Q: What does SevenNet-0 (machine-learned potential) give for Au3Pd2Cu2Al2 (space group No. 156)?
A: The volume is 15 Å³ per atom.

Q: What does PET-OMAD-S (machine-learned potential) give for Ti2CuAl (space group P4/mmm)?
A: The lowest optical phonon at the zone centre (negative if imaginary) is 88.16 cm⁻¹.

Task: estimate the DFT-PBE result for Cd3SSe2 (space group I-4m2).
Answer: volume 29 Å³ per atom

Task: estimate the DFT-PBEsol result for BaSrTi2O6 (space group P4mm) (remark: doubtful: it includes the strain energy of another functional's geometry).
Answer: energy of formation -3.2 eV per atom

Q: What does DFT-PBE give for HgPbSe2 (space group P3m1) (remark: without LO-TO splitting)?
A: The top optical phonon is 166 cm⁻¹.

Task: estimate the SevenNet-0 (machine-learned potential) result for ordered Ge1.5Sn1.5N4 (space group No. 9).
Answer: energy of formation 0.1 eV per atom

Q: What does revPBE give for SnSiO4 (space group P21) (remark: doubtful: it includes the strain energy of another functional's geometry)?
A: The energy of formation is -1.9 eV per atom.

Task: estimate the DFT-PBE result for Sc7InN8 (space group P2/m).
Answer: shortest distance from N to its first shell of neighbours 2.215 Å and longest distance from N to its first shell of neighbours 2.344 Å